La-doped wurtzite AlN with La on 16.7% of cation sites, (0001) film, -1% biaxial strain, one Al40La8N48 SQS by r2SCAN+rVV10 → effective coordination number of aluminum 3.9, mean bond length of aluminum atoms 1.906 Å, effective coordination number of lanthanum 4.1, mean bond length of lanthanum atoms 2.329 Å, effective coordination number of nitrogen 3.5, mean bond length of nitrogen atoms 1.915 Å
amorphous InGaZnO_x (In/Ga/Zn molar ratio 3/1/1), In atom (neighbours O at 2.11, 2.13, 2.16 and 2.18 Å; H at 1.96 Å; nearest metal Ga at 3.40 Å; 1.96 Å from the defect) at an O vacancy holding one H (charge 0; as H on metal; the missing O was bonded to 3 In; nearest metals In at 2.0 Å, In at 2.1 Å, In at 2.1 Å, Ga at 3.5 Å and In at 3.8 Å) by r2SCAN meta-GGA (remark: not checked against measurements; a learned potential made the glass; it may ionize in a larger cell; this method's Ga and In couplings were 30 to 70% too small in two measured radicals; the isotropic part lacks core polarization; this form is never the stable one in HSE06) → isotropic hyperfine parameter a for In-115 119 MHz, smallest-magnitude principal value of the ¹¹⁵In hyperfine tensor 107 MHz, ¹¹⁵In hyperfine coupling tensor principal component (intermediate in magnitude) 108 MHz, ¹¹⁵In A-tensor principal value (largest by absolute value) 143 MHz
scandium ruthenium carbide ScRu3C in Pm-3m, r2SCAN-optimized geometry by HSE06 hybrid DFT → specific Sharvin conductance, (001) plane 0.526 ×10¹⁵ S/m², specific Sharvin conductance, (110) plane 0.474 ×10¹⁵ S/m², specific Sharvin conductance, (111) plane 0.478 ×10¹⁵ S/m²
cobalt silicide CoSi2 in Fm-3m, Au diffusion by exchange with a vacancy, Si-site substitutional–vacancy pair, vacancy also on the Si site by RPBE on r2SCAN geometries (remark: not checked against measurements; activation energies built on it missed their lab check) → migration barrier in all three dimensions 1.25 eV, energy of the highest solute–vacancy exchange transition state above the lowest-energy solute–vacancy pair 1.29 eV